Calculated properties

Calculations on the band of the bend of OH bonded to Si (the higher in wavenumber of 2 such; one mode per cell) at the reacting site after the step O-SiMe3* + ZnEt2 → O-ZnEt* + SiMe3Et (earlier: SiMe3(NMe2) binds at O-H and loses NMe2 as HNMe2) on α-cristobalite SiO2(101) with 4.9 single silanols per nm² (1.6 nm² cell) with DFT-PBEsol (remark: not checked against measurements; the product may have lower forms; rough, from few k-points) yield a sum of the two in-plane components of the infrared intensity per cell of 63 km/mol.